Simulation summary

LDA (VWN) run on tetragonal NiRuAl2 (P4/mmm) (remark: doubtful: it includes the strain energy of another functional's geometry) finished: ΔH_mix relative to RuAl (Pm-3m) and NiAl (Pm-3m) = -70.08 meV atom⁻¹